Simulation summary

r2SCAN gives La2AgAuSn2 (P3m1, no. 156) an electrons per atom (filled shells, La 5d) of 2.1, a band centre from the Fermi level (filled shells, La 5d) of -2.71 eV, an electrons per atom (filled shells, La 4f) of 0.2, a band centre from the Fermi level (filled shells, La 4f) of -2.08 eV, an electrons per atom (filled shells, Ag 4d) of 9.7 and a band centre from the Fermi level (filled shells, Ag 4d) of -5.44 eV.
r2SCAN gives KCo2As2 (I4/mmm, no. 139) an electrons per atom (filled shells, As 4p) of 3.8 and a band centre from the Fermi level (filled shells, As 4p) of -3.97 eV.
r²SCAN+rVV10 predicts that C10H28N32O8 (P-1) has an electrons per atom (filled shells, C 2p) of 2.0, a band centre from the valence band top (filled shells, C 2p) of -6.76 eV, an electrons per atom (filled shells, H 1s) of 0.4, a band centre from the valence band top (filled shells, H 1s) of -8.13 eV, an electrons per atom (filled shells, O 2p) of 4.7 and a band centre from the valence band top (filled shells, O 2p) of -4.25 eV.
r²SCAN+rVV10 gives C6H4Cl2N2Ni (Pnma, no. 62) an electrons per atom (filled shells, Ni 3d) of 8.3, a band centre from the valence band top (filled shells, Ni 3d) of -1.71 eV, an electrons per atom (filled shells, C 2p) of 2.6, a band centre from the valence band top (filled shells, C 2p) of -5.20 eV, an electrons per atom (filled shells, N 2p) of 3.4 and a band centre from the valence band top (filled shells, N 2p) of -3.79 eV.